Calculations on one Sb atom filling a monovacancy 1.8 Å beneath the Cu(100) surface with BEEF-vdW on rescaled rev-vdW-DF2 geometries (remark: the same calculation in rev-vdW-DF2 missed its lab check on pure metals; metastable, as a structure with a displaced host atom lies lower) yield a formation energy of substitutional Sb at the Cu site relative to SbH3(g) − 3/2 H2(g) and Cu(s) of -0.61 eV and an energy of segregation from the corresponding site 5.4 Å deep to this site (negative if favorable) of 0.25 eV.
With BEEF-vdW on rescaled rev-vdW-DF2 geometries, we obtain for one Mg atom filling a monovacancy 5.2 Å beneath the Rh(110) surface (remark: the same calculation in rev-vdW-DF2 missed its lab check on pure metals) a ΔE_sub (Mg from Mg(s), Rh to Rh(s)) of -0.89 eV.
Calculations on Cl in place of one Al atom 2.3 Å below the Al-terminated θ-CuAl2(001) surface (Cl relaxes off the site) with rev-vdW-DF2 (remark: this method missed its lab check on pure metals; metastable, as a structure with a displaced host atom lies over 1 eV lower) yield an incorporation energy of Cl in place of Al (Cl supplied by gaseous HCl minus ½ H2, displaced atom going to crystalline Al) of 1.84 eV and an energy of segregation from the corresponding site 4.7 Å deep to this site (negative if favorable) of 0.24 eV.
With RPBE on rescaled rev-vdW-DF2 geometries, we obtain for one molybdenum atom incorporated on the aluminum sublattice of CoAl at 4.1 Å below the Al/Co-terminated (110) face (remark: the same calculation in rev-vdW-DF2 missed its lab check on pure metals) a ΔE_sub (Mo from Mo(s), Al to Al(s)) of 1.63 eV.
With rev-vdW-DF2, we obtain for one S atom filling a monovacancy 3.0 Å beneath the Ru(10-10) surface (remark: this method missed its lab check on pure metals) a substitutional formation energy E_f (μ_S from gaseous H2S minus H2, μ_Ru from bulk solid Ru) of 1.85 eV and an energy of segregation from the corresponding site 4.6 Å deep to this site (negative if favorable) of -0.01 eV.
With rev-vdW-DF2, we obtain for one germanium atom incorporated on the cobalt sublattice of CoSi at 4.3 Å below the Co/Si-terminated (100) face (remark: this method missed its lab check on pure metals; the clean slab may be magnetic) an energy to replace one cobalt atom with germanium, using solid germanium and ferromagnetic solid cobalt as reservoirs of 3.54 eV.
Calculations on Ag substituting for one Si atom at a depth of 3.0 Å in Si-terminated NiSi2(111) with r2SCAN+rVV10 on rescaled rev-vdW-DF2 geometries (remark: the same calculation in rev-vdW-DF2 missed its lab check on pure metals) yield a ΔE_sub (Ag from Ag(s), Si to Si(s)) of 0.74 eV and an energy of segregation from the corresponding site 4.6 Å deep to this site (negative if favorable) of 0.04 eV.
With r2SCAN+rVV10 on rescaled rev-vdW-DF2 geometries, we obtain for In in place of one Al atom in the top plane of the Al/Ni-terminated NiAl(110) surface (remark: the same calculation in rev-vdW-DF2 missed its lab check on pure metals) a formation energy of substitutional In at the Al site relative to InH3(g) − 3/2 H2(g) and Al(s) of -1.78 eV and an energy of segregation from the corresponding site 4.2 Å deep to this site (negative if favorable) of -1.29 eV.
Calculations on Cl in place of one Ni atom 2.0 Å below the ferromagnetic Ni(111) surface with RPBE on rescaled rev-vdW-DF2 geometries (remark: the same calculation in rev-vdW-DF2 missed its lab check on pure metals) yield a substitutional defect formation energy E_f (Cl source: gaseous HCl − ½ H2, Ni sink: ferromagnetic solid Ni) of 3.46 eV and an energy of segregation from the corresponding site 4.0 Å deep to this site (negative if favorable) of -0.02 eV.
Calculations on As_Ta in TaSi2(10-12) (Si-terminated, site depth 0.8 Å) (As relaxes off the site) with r2SCAN+rVV10 on rescaled rev-vdW-DF2 geometries (remark: the same calculation in rev-vdW-DF2 missed its lab check on pure metals) yield a formation energy of substitutional As at the Ta site relative to AsH3(g) − 3/2 H2(g) and Ta(s) of 1.01 eV.
With RPBE on r2SCAN geometries, we obtain for Al at an Ru site in a-Ru46W28N26 (mean over sites) (remark: not checked against measurements; a learned potential made the glass; only 2 sites gave a value) a substitutional formation energy referenced to bulk Al and bulk Ru of -1.18 eV.
With BEEF-vdW on rescaled rev-vdW-DF2 geometries, we obtain for one carbon atom incorporated on the cobalt sublattice of CoSi2 at 1.9 Å below the Co/Si-terminated (110) face (remark: the same calculation in rev-vdW-DF2 missed its lab check on pure metals) a substitutional formation energy (C from CH4(g) − 2 H2(g), Co to ferromagnetic solid Co) of 3.88 eV and an energy of segregation from the corresponding site 3.8 Å deep to this site (negative if favorable) of -0.38 eV.
Calculations on one H atom filling a monovacancy 2.2 Å beneath the Ir(111) surface (H sits at the side of the vacancy, whose formation is included) with BEEF-vdW on rescaled rev-vdW-DF2 geometries (remark: the same calculation in rev-vdW-DF2 missed its lab check on pure metals) yield a substitution energy (H taken from gaseous ½ H2, Ir returned to solid Ir) of 1.53 eV and an energy of segregation from the corresponding site 4.4 Å deep to this site (negative if favorable) of -0.70 eV.
Calculations on Ta in place of one Nb atom in the top plane of the Nb(110) surface with RPBE on rescaled rev-vdW-DF2 geometries (remark: the same calculation in rev-vdW-DF2 missed its lab check on pure metals) yield a ΔE_sub (Ta from Ta(s), Nb to Nb(s)) of 0.16 eV and an energy of segregation from the corresponding site 4.6 Å deep to this site (negative if favorable) of 0.18 eV.
With r2SCAN+rVV10 on rescaled rev-vdW-DF2 geometries, we obtain for Al in place of one Pd atom 1.9 Å below the Pd(100) surface (remark: the same calculation in rev-vdW-DF2 missed its lab check on pure metals) a ΔE_sub (Al from Al(s), Pd to Pd(s)) of -3.02 eV and an energy of segregation from the corresponding site 3.9 Å deep to this site (negative if favorable) of -0.11 eV.
With BEEF-vdW on rescaled rev-vdW-DF2 geometries, we obtain for the δ-Ni2Si(100) slab in which one Si atom 3.1 Å below the Ni-terminated surface is replaced by I (axes b < a < c) (remark: the same calculation in rev-vdW-DF2 missed its lab check on pure metals; the clean slab may be magnetic; metastable, as a structure with a displaced host atom lies lower) an incorporation energy of I in place of Si (I supplied by gaseous HI minus ½ H2, displaced atom going to crystalline Si) of 4.08 eV.
Calculations on N substituting for one Ti atom 1.3 Å beneath the Si-terminated (021) surface of C49-TiSi2 (axes a < c < b, N relaxes off the site) with rev-vdW-DF2 (remark: this method missed its lab check on pure metals; the real surface would probably be partly covered by its own adatoms; a host atom moved far off its site) yield a formation energy of substitutional N at the Ti site relative to NH3(g) − 3/2 H2(g) and Ti(s) of 2.45 eV and an energy of segregation from the corresponding site 4.5 Å deep to this site (negative if favorable) of -1.24 eV.
With RPBE on rescaled rev-vdW-DF2 geometries, we obtain for Ga substituting for one Mo atom at a depth of 1.7 Å in Si-terminated hexagonal MoSi2(10-11) (Ga relaxes off the site) (remark: the same calculation in rev-vdW-DF2 missed its lab check on pure metals) a formation energy of substitutional Ga at the Mo site relative to GaH3(g) − 3/2 H2(g) and Mo(s) of 0.46 eV and an energy of segregation from the corresponding site 4.6 Å deep to this site (negative if favorable) of -2.22 eV.
With BEEF-vdW on rescaled rev-vdW-DF2 geometries, we obtain for C in place of one Al atom in the top plane of the Al-terminated RuAl(100) surface (C relaxes off the site) (remark: the same calculation in rev-vdW-DF2 missed its lab check on pure metals) a substitution energy of C for Al (C referenced to gas-phase CH4 minus 2 H2, Al to solid Al) of 2.89 eV and an energy of segregation from the corresponding site 5.8 Å deep to this site (negative if favorable) of -2.11 eV.
With rev-vdW-DF2, we obtain for C in place of one Si atom in the top plane of the Si-terminated MnP-type RhSi(011) surface (axes b < a < c) (remark: this method missed its lab check on pure metals) a substitution energy of C for Si (C referenced to gas-phase CH4 minus 2 H2, Si to solid Si) of 4.05 eV and an energy of segregation from the corresponding site 4.2 Å deep to this site (negative if favorable) of -0.84 eV.
Calculations on one molybdenum atom incorporated on the nickel sublattice of NiSi at 0.1 Å below the Ni/Si-terminated (010) face (axes b < a < c) with RPBE on rescaled rev-vdW-DF2 geometries (remark: the same calculation in rev-vdW-DF2 missed its lab check on pure metals) yield an energy to replace one nickel atom with molybdenum, using solid molybdenum and ferromagnetic solid nickel as reservoirs of 1.29 eV and an energy of segregation from the corresponding site 5.0 Å deep to this site (negative if favorable) of -0.26 eV.
Calculations on Be at an W site in a-W2N (mean over sites) with RPBE on r2SCAN geometries (remark: not checked against measurements; a learned potential made the glass) yield a substitutional formation energy referenced to bulk Be and bulk W of -0.12 eV.
With RPBE on r2SCAN geometries, we obtain for Mg at an Ta site in a-TaN (mean over sites) (remark: not checked against measurements; a learned potential made the glass) a substitutional formation energy referenced to bulk Mg and bulk Ta of 0.40 eV.
Calculations on Mg at an Ti site in a-TiSi (mean over sites) with r2SCAN (remark: not checked against measurements; a learned potential made the glass) yield a substitutional formation energy referenced to bulk Mg and bulk Ti of 1.34 eV.